Simulation summary

gallium nitride (GaN), Al_Ga–V_Ga center, charge -1, spin 1, about C1 symmetry, nucleus: Ga with 4 N at 1.92 to 1.96 Å, 1.92 Å from the atom with the most spin, the 3rd highest in isotropic coupling's size of 3 such
functional: r²SCAN on HSE06 geometries
⁶⁹Ga quadrupole coupling constant: 10.6 MHz
spin density integrated over the atom's Voronoi cell: -0.006 electrons

monoclinic gallium(III) oxide, V_Ga–V_O center, charge 0, spin 1/2, on the Ga site with 4 O at a mean 1.84 Å and the O site with 3 Ga at a mean 1.91 Å, about Cs symmetry, nucleus: Ga with 4 O at 1.81 to 1.89 Å, 3.29 Å from the atom with the most spin, mean of 2 alike
functional: r²SCAN on HSE06 geometries
⁶⁹Ga quadrupole coupling constant: 17.4 MHz
spin density integrated over the atom's Voronoi cell: -0.001 electrons